Simulation summary

formula  symmetry  system  functional  remark  result
tetragonal HfSiO4  I4_1/amd, tetragonal  S_{O}  DD-RSH-CAM  -  nearest-neighbour distance d_NN of S (neighbour: O), charge +4 1.59 Å; off-center distance of the S dopant, charge state +4 1.05 Å; nearest-neighbour distance d_NN of S (neighbour: O), charge +2 1.65 Å; off-center distance of the S dopant, charge state +2 0.75 Å; nearest-neighbour distance d_NN of S (neighbour: Si), charge 0 1.99 Å; off-center distance of the S dopant, charge state 0 0.10 Å
clean W(110) surface  -  tetrakis(dimethylamido)hafnium adsorbed on a full inhibitor layer of 1,3-diisopropylimidazol-2-ylidene (bound by IiPr → C9H15N2* + ½ H2; 1.3 per nm²), less one molecule per cell,, surface cell area 1.48 nm², p = 10 Pa  transition-state theory on rev-vdW-DF2//r2SCAN+rVV10  not checked against measurements; its electronic state is in doubt; with estimated vibrations  base-10 logarithm of the equilibrium fractional coverage of the intact adsorbate at 250 °C, without reactions 0.0
the gas-phase reaction HCl + cyclo[CH2SiH2CH2SiH2] → CH3SiH2CH2SiH2Cl  -  second reactant: a molecular model of a carbosilane ring of two Si; surface modeled: a low-k organosilicate  ωB97X-D3(BJ)  -  H···Cl distance for the cleaved bond in the product 3.23 Å; Mayer bond order of the broken H-Cl bond in the product 0.00; newly formed H–C bond distance in the product 1.10 Å; product Mayer bond order for the newly created H–C bond 0.93; newly formed Si–Cl bond distance in the product 2.06 Å; product Mayer bond order for the newly created Si–Cl bond 1.10
methylated a-SiO2 (SiOCH model) with 2.8 Si-CH3 and 1.4 OH per nm²  -  reaction Ru(tmm)(CO)3 → Ru(tmm)(CO)2* + CO (Ru(tmm)(CO)3 = tricarbonyl(trimethylenemethane)ruthenium) at a full inhibitor layer of butyl(dimethylamino)dimethylsilane (bound by SiMe2(nBu)(NMe2) + H* → SiC6H15* + C2H7N; 0.7 per nm²), surface cell area 1.45 nm², p = 10 Pa  transition-state theory on rev-vdW-DF2//r2SCAN+rVV10  not checked against measurements; one patch of a glass that a learned potential made; the slab may have a lower form; with estimated vibrations  Arrhenius activation energy for desorption of the gaseous product at 250 °C 0.15 eV; log10 k_des (k_des in s⁻¹) for the gaseous product at 250 °C 12.5
CCHCC(ads) → CHC(ads) + C2(ads) on Mo(110)  -  -  r2SCAN+rVV10//rev-vdW-DF2  the same calculation in rev-vdW-DF2 missed its lab check  forward barrier E_a,fwd, referenced to the adsorbed reactant 0.23 eV
diamond cubic Si  Fd-3m, cubic  As_{Si}-Pt_{Si} associate, charge 0, spin 1/2, about Cs symmetry, nucleus: Si with 3 Si at 2.34 to 2.36 Å and 1 As at 2.38 Å, 3.88 Å from the atom with the most spin, mean of 2 alike  HSE06  the isotropic part lacks core polarization  Fermi-contact hyperfine coupling a for silicon-29 -12.7 MHz; ²⁹Si dipolar hyperfine coupling T (A∥ = a_iso + 2T) -2.09 MHz
wurtzite ZnO  -  Sn_{Zn}, charge +1, spin 1/2, about C3v symmetry, nucleus: Zn with 4 O at 1.95 to 2.04 Å, 3.31 Å from the atom with the most spin, mean of 3 alike  PBEsol on HSE06 geometries  probably depends on the cell's size  quadrupole coupling constant of ⁶⁷Zn 14.8 MHz; net unpaired spin inside the atomic Voronoi polyhedron 0.008 electrons
pristine RuAl(110)  -  surface Ru atom (bonded to 6 Al and 4 Ru, and to F and B of the adsorbate; 0.1 Å above the adsorbate-free surface's top heavy atom; one of 2 alike) beside intact adsorbed BF3, surface coverage 1.00 nm⁻²  RPBE ΔSCF on r2SCAN+rVV10 geometries  its lab check passed, but had no case like this; its calibration, in a metal, may not carry over  Ru 3d5/2 binding energy (referenced to the Fermi level, calibrated to one measured line) 278.72 eV
aqueous-phase ligand substitution [Cd(H2O)7]²⁺ + C4H4O6²⁻ → [Cd(C4H4O6)(H2O)5] + 2 H2O  -  ligand, in any protonation state: L-tartrate  PBE0-D3(BJ)/SMD//B3LYP-D4 with no outer waters  the same calculation in ωB97M-V/SMD missed its lab check; the method's mean absolute error on like measurements is 8.8 log units  decadic logarithm of the complexation constant at 25 °C 7.1
an O vacancy near the interface of amorphous Al2O3 on amorphous InGaZnO4  -  5.1 Å into the amorphous Al2O3 from interface 1, total charge 0, reaction: the O vacancy + H2 → 2 H on its cations  r2SCAN  one path at one site in one model; only H's modes are counted, with one too many at the saddle; not checked against measurements  ΔZPE of the forward barrier for H -0.121 eV; zero-point correction to the forward migration or reaction barrier for ²H -0.086 eV; zero-point contribution to the barrier of the back reaction with hydrogen -0.192 eV; ZPVE correction to the reverse reaction barrier with D -0.136 eV; zero-point energy contribution to ΔE of reaction, with hydrogen 0.071 eV; ΔE_ZPE (reaction, D) 0.050 eV
formation of the F⁺ fragment ion from gaseous SiFBr2⁺ by neutral loss of SiBr2  -  -  ωB97M-V//ωB97X-D3(BJ)  not checked against measurements  ΔE of dissociation at 0 K 14.10 eV
gas-phase Nb(NH2)⁺ production via e⁻ + Nb(NH2)2 → Nb(NH2)⁺ + NH2 + 2e⁻  -  -  ωB97M-V//ωB97X-D3(BJ)  not checked against measurements  minimum energy thermochemically required for the reaction at 0 K 10.45 eV
the aqueous half-reaction [MoO2Cl2(OH)(H2O)]⁻ + e⁻ ⇌ [MoO2Cl2(OH)]²⁻ + H2O  -  -  r2SCAN-D4/SMD//B3LYP-D4 with no outer waters and a literature proton hydration energy  the same calculation in ωB97M-V/SMD missed its lab check; the method's mean absolute error on like measurements is 0.26 V  standard-state reduction potential referenced to SHE -0.63 V
bare Ru(0001)  -  reaction Ru(tmm)(CO)3 → Ru(tmm)(CO)2* + CO* (Ru(tmm)(CO)3 = tricarbonyl(trimethylenemethane)ruthenium) at a full inhibitor layer of benzenethiol (bound by PhSH → C6H5* + S* + ½ H2; 1.9 per nm²), less one molecule per cell,, 1.57 nm² cell  rev-vdW-DF2//r2SCAN+rVV10  not checked against measurements; from a constrained structure, not a true saddle  ΔE_TS (vs. separated reactants) -3.10 eV; activation barrier relative to the adsorbed state 0.24 eV; E_TS(inhibited) − E_TS(uninhibited), each at its best site 0.24 eV
β-ZrF4(100)  -  ligand transfer F* + BCl3 → Cl* + BFCl2, which hands Cl to a top Zr atom (originally bonded to 6 F; already with 2 Cl in place of as many F), 1.54 nm² cell  rev-vdW-DF2//r2SCAN+rVV10  not checked against measurements; includes a rearrangement after desorption; other bonds change too  product desorption energy -0.73 eV
β-Si3N4  P6_3/m, hexagonal  Cr_{Si}, charge -1, spin 3/2, about Cs symmetry, nucleus: Si with 4 N at 1.68 to 1.75 Å, 3.01 Å from the atom with the most spin  r2SCAN on HSE06 geometries  -  net unpaired spin inside the atomic Voronoi polyhedron 0.007 electrons